crystal	symmetry	system	method	remark	result
cubic SrTiO3	Pm-3m	Ir on Sr's site	HSE06 hybrid DFT	spin-orbit coupling matters here, and is left out; less sure for a partly filled d or f shell; the host's gap is unsure	E(3+/4+) - E_VBM 0.81 eV; E_CBM - E(3+/4+) 2.52 eV; E(2+/3+) - E_VBM 1.12 eV; E_CBM - E(2+/3+) 2.21 eV; E(+/2+) - E_VBM 1.52 eV; E_CBM - E(+/2+) 1.81 eV
a shorted capacitor of polar (Pca21) Hf0.5Zr0.5O2 (001) between Ti-ended TiN(111) electrodes	-	8 cation planes thick, ordered alloy, rock-salt TiN strained to fit the film, abrupt single-domain model, polarization counted from cubic fluorite, with 1/2 H added for each outermost cation at its top interface, polarized away from the top interface, planes counted from the interface that the polarization points away from	r2SCAN+rVV10	not checked against measurements; the film became distorted at an interface	Bader charge averaged over the cations in cation plane 7 2.54 e; Bader charge averaged over the cations in cation plane 8 1.96 e
α-cristobalite SiO2(101) with 4.9 single silanols per nm²	-	reaction Sn-O-H* + LaCp3 → Sn-O-La(C5H5)2* + CpH (next cycle's ligand exchange; following O-H* + SnCl4 → O-SnCl3* + HCl and then O-SnCl3* + H2O → O-SnCl2(OH)* + HCl and then O-SnCl2(OH)* + H2O → O-SnCl(OH)2* + HCl and then O-SnCl(OH)2* + H2O → O-Sn(OH)3* + HCl; the grafted Sn is bonded to one O and one OH of the surface), 1.63 nm² cell	rev-vdW-DF2//r2SCAN+rVV10	r2SCAN+rVV10 missed its lab check on barriers; the starting surface has a lower form	activation energy Ea measured from the adsorbed state 0.70 eV; ETS relative to the separated reactants -0.70 eV; transition-state energy relative to the adsorbed products 0.47 eV
unfunctionalized TiC(100)	-	ordered monolayer of the carboxylic acid C7H6O2 (R-COOH → RCOO* + ½ H2, R = phenyl), surface density 3.06 molecules per nm², 2 in each cell	BEEF-vdW on rev-vdW-DF2 geometries	not checked against measurements	reaction energy per molecule relative to the uncoated surface and gas-phase molecules (negative = favorable) -0.94 eV; bare-surface work function Φ0 4.65 eV
post-reaction complex of the gas-phase protolysis ZrH2Cl2 + H2 → ZrH3Cl + HCl	-	spin-zero state	r2SCAN-D4//ωB97X-D3(BJ)	not checked against measurements	enthalpy at 298 K with respect to the infinitely separated reactants 182.2 kJ mol⁻¹
aqueous cleavage of the Si-O bond of Si(OH)3-OGe(OH)3 (a cluster model of SiGe's oxide) by HF with HCl	-	associative route in 1 M pre-associated etchant with 3 extra explicit solvent waters	r2SCAN-D4/SMD//B3LYP-D4	this method missed its lab check	product-complex free energy at 25 °C, referenced to the free reactants -11.2 kJ mol⁻¹
GaP (gallium(III) phosphide)	-	iridium incorporated on the gallium sublattice, net spin moment: 1 μB for charge +1, 0 μB for charge 0	HISS	the spin is unsure; a lower electronic state was found; from an extrapolated curve; such barriers missed their lab check, and real ones can be far lower	classical thermal barrier for hole capture from the 1D configuration-coordinate model, starting charge state 0 0.24 eV
a Si dangling bond (backed by three C) with added SH near the interface of SiO2 on the polar faces of 4H-SiC (model 3)	-	0.7 Å into the 4H-SiC from interface 1, the Si face, (0001), of 4H-SiC against SiO2	HISS	one site in one model; one charge is only metastable; a lower structure may be missing; the passivant also bonds to other atoms; its rebonding leaves an atom further out short of a bond; its depth differs with its charge; the same calculation in HSE06 missed its lab check	thermodynamic transition level ε(+2/0) relative to the 4H-SiC valence band maximum -0.03 eV
formation of CH3C(CH3)OH* and H* from CH3CH(CH3)OH* on the Ir(111) slab with Cp preadsorbed at a surface density of 1.9 nm⁻²	-	cell cross-section 1.61 nm^2	harmonic transition-state theory on rev-vdW-DF2	this method missed its lab check on clean surfaces' barriers; the layer has a lower arrangement that the search missed; may be too fast, as any rise to the separated fragments isn't counted	log10 of the rate constant of the forward reaction in s⁻¹ at 200 °C 5.8; log10 of the rate constant of the forward reaction in s⁻¹ at 300 °C 7.1; log10 of the rate constant of the forward reaction in s⁻¹ at 400 °C 7.9
an extra Rh atom in phosphosilicate glass with one P to eight Si	-	charge 0, mean over cells	PBEsol on r2SCAN geometries	not checked against measurements; the glass is a bond-switching model	activation barrier for moving 10 Å from the ground-state site 1.55 eV
amorphous indium gallium zinc oxide with an atomic ratio of In:Ga:Zn = 2:1:3	-	O atom (bonded to 1 In and 3 Zn at 1.90 to 2.19 Å), non-defective cell, melt-quench realization 5	r2SCAN with semicore states	such values missed their lab check; a learned potential made the glass	¹⁷O NMR quadrupolar coupling parameter C_Q 3.74 MHz
clean (100)-oriented TiN surface	-	surface Ti atom (bonded to 5 N, and to N of the adsorbate; 0.2 Å above the adsorbate-free surface's top heavy atom) beside the adsorbed product of the step Zr(NMe2)4 → Zr(NMe2)3* + NMe2*, surface coverage 0.86 nm⁻²	RPBE ΔSCF on r2SCAN+rVV10 geometries	its lab check passed, but had no case like this; the program warned about the relaxation's electronic state; the product may have lower forms	XPS chemical shift of Ti 2p3/2 from the substrate component 0.43 eV